DFT results

crystal  case  theory  surface formation energy of the most stable termination of the (100) facet at the upper limit of the barium chemical potential [J/m²]  work function of the most stable (100) termination in the Ba-rich limit [eV]
cubic BaMoO3  face: (1 0 0), rich: Ba  PBEsol  0.49  1.00